[LC-ωPBE] a C dangling bond (backed by three Si) near the interface of SiO2 on the polar faces of 4H-SiC, 0.8 Å into the 4H-SiC from interface 2, the C face, (000-1), of 4H-SiC against SiO2, total charge 0, reaction: C• + H2 → C-H + H (remark: one path at one site in one model; the H2 is bound to the site; the released atom ends up bonded, not free; a doubtful saddle; no saddle lies above both ends; the same calculation in HSE06 missed its lab check): ETS relative to neutral DB + H2(g) = 1.19 eV
[RPBE] silicon dangling bond back-bonded to three nitrogen atoms near the interface of Si3N4 with the (1-100) surface of GaN, 5.0 Å into the amorphous Si3N4 from interface 2, total charge 0, reaction: Si• + H2 → Si-H + H (remark: one path at one site in one model; the released atom ends up bonded, not free; an end point may not be fully relaxed; the bonds that change differ from those named; more than one step, with one saddle converged; not checked against measurements): ETS relative to neutral DB + H2(g) = 1.53 eV